Calculated properties

DFT-r2SCAN gives an O atom (neighbours Zn at 1.90 Å (which has 4 O), In at 2.08 Å (4 O), In at 2.15 Å (5 O); 3.02 Å from the defect) at an O vacancy (charge +1; the missing O was bonded to 1 In and 2 Zn; nearest metals In at 1.9 Å, Zn at 2.4 Å, Zn at 2.7 Å, Ga at 3.2 Å and Ga at 3.4 Å) in a-InGaZnO$_{4}$ at a low density of 4.75 g/cm³ (remark: not checked against measurements; a learned potential made the glass; this form is never the stable one in HSE06) a ¹⁷O a$_{iso}$ of -87.0 MHz, a ¹⁷O hyperfine tensor eigenvalue closest to zero of -74.0 MHz, an oxygen-17 principal hyperfine parameter A of intermediate magnitude of -74.0 MHz and a principal ¹⁷O HFCC (largest in magnitude) of -114 MHz.